First-principles data

Q: What does r2SCAN+rVV10 give for Cu1 N1 Ra1 (Cmcm)?
A: The ΔE_f is -0.37 eV per atom.

Q: What does r2SCAN give for SrSm4S5F5 (I4/mmm)?
A: The ΔE_f is -3.28 eV per atom.

Q: What does r2SCAN+rVV10 give for B1 Ba2 Cl2 Pt2 (I4/mmm)?
A: The ΔE_f is -1.66 eV per atom.

Task: estimate the r2SCAN result for Ni2 Sc1 Si2 (I4/mmm).
Answer: ΔE_f -0.81 eV per atom

Task: estimate the r2SCAN+rVV10 result for rock-salt magnesium selenide (Fm-3m).
Answer: ΔE_f -1.47 eV per atom
As measured, MgSe (Fm-3m) has a formation enthalpy of -272 kJ/mol, or -1.41 eV/atom (NaCl type (B1), 298 K).

Task: estimate the r2SCAN+rVV10 result for Cs9 I3 Sb2 (P-3m1).
Answer: ΔE_f -0.79 eV per atom

Q: What does r2SCAN give for Ca2 Sb2 Sr1 (Pnma)?
A: The ΔE_f is -1.21 eV per atom.

Q: What does r2SCAN give for Mg1 Ni2 (Fd-3m)?
A: The ΔE_f is -0.16 eV per atom.
In the lab, Mg1 Ni2 (Mg1 Ni2 type (C36), P63/mmc) shows a formation enthalpy of -55.3 kJ/mol (298 K).

Q: What does r2SCAN give for Cd6 Cs2 Pd1 (P-3m1)?
A: The ΔE_f is -0.11 eV per atom.

Q: What does r2SCAN+rVV10 give for Br6 Sn1 Zr1 (R-3)?
A: The ΔE_f is -1.27 eV per atom.

Task: estimate the r2SCAN result for zinc gallium oxide spinel.
Answer: ΔE_f -2.01 eV per atom

Q: What does r2SCAN give for hexagonal Pd2Ge (P-62m)?
A: The ΔE_f is -0.52 eV per atom.

Q: What does PBE give for Ba1 Ge1 Li2 (Pmmn)?
A: The ΔE_f is -0.41 eV per atom.

Q: What does r2SCAN give for CsCl-type MnZn?
A: The ΔE_f is -0.11 eV per atom.

Task: estimate the r2SCAN result for H13 La3 Sr2 (C2).
Answer: ΔE_f -0.68 eV per atom

Q: What does PBE give for As5 K1 La2 Pa2 (R-3m)?
A: The ΔE_f is -1.15 eV per atom.

Task: estimate the r2SCAN result for Ba2 H5 Na1 (I4mm).
Answer: ΔE_f -0.50 eV per atom

Task: estimate the r2SCAN+rVV10 result for Cs2PdCl4 (I4/mmm).
Answer: ΔE_f -1.69 eV per atom

Task: estimate the r2SCAN+rVV10 result for Nb2 Si1 Te2 (R3m).
Answer: ΔE_f -0.42 eV per atom

Q: What does r2SCAN+rVV10 give for Cl6 Te1 Tl2 (Fm-3m)?
A: The ΔE_f is -1.03 eV per atom.

Task: estimate the r2SCAN+rVV10 result for rock-salt scandium monobismuthide (Fm-3m).
Answer: ΔE_f -0.86 eV per atom

Q: What does r2SCAN give for BeCo2O4 (P-3m1)?
A: The ΔE_f is -1.75 eV per atom.

Task: estimate the r2SCAN+rVV10 result for ZrGe2N4 (P-3m1).
Answer: ΔE_f -0.68 eV per atom

Q: What does r2SCAN+rVV10 give for Pt1 Si1 Ta1 (Pnma)?
A: The ΔE_f is -0.76 eV per atom.